Calculations on [Au(H₂O)₂]⁺(aq) + CH₄N₂S(aq) ⇌ [Au(CH₄N₂S)(H₂O)]⁺(aq) + H₂O (ligand, in any protonation state: thiourea) with ωB97M-V/SMD//B3LYP-D4 with 12 explicit outer waters plus a DLPNO-CCSD(T) correction found without them (remark: the same calculation in ωB97M-V/SMD missed its lab check; the method's mean absolute error on like measurements is 2.3 log units; a structure keeps a stray imaginary mode) yield a log K for binding at 25 °C of 16.4.
Calculations on the complexation reaction [TiF₃(H₂O)₃] + F⁻ ⇌ [TiF₄(H₂O)₂]⁻ + H₂O in aqueous solution with r2SCAN-D4/SMD//B3LYP-D4 with no outer waters (remark: the same calculation in ωB97M-V/SMD missed its lab check; the method's mean absolute error on like measurements is 8.8 log units) yield a log K for binding at 25 °C of 14.8.
Calculations on [Au(NH₃)(H₂O)]⁺(aq) + NH₃(aq) ⇌ [Au(NH₃)₂]⁺(aq) + H₂O with LC-ωPBE-D3(BJ)/SMD//B3LYP-D4 with no outer waters (remark: the same calculation in ωB97M-V/SMD missed its lab check; the method's mean absolute error on like measurements is 8.8 log units) yield a log K for binding at 25 °C of 13.4.
With PBE0-D3(BJ)/SMD//B3LYP-D4 with no outer waters, we obtain for [In(H₂O)₆]^3+ + C₃H₁₀N₂ <=> [In(C₃H₁₁N₂)(OH)(H₂O)₄]^3+ + H₂O (aqueous) (ligand, in any protonation state: 1,3-diaminopropane) (remark: the same calculation in ωB97M-V/SMD missed its lab check; the method's mean absolute error on like measurements is 8.8 log units) a log K for binding at 25 °C of 16.9.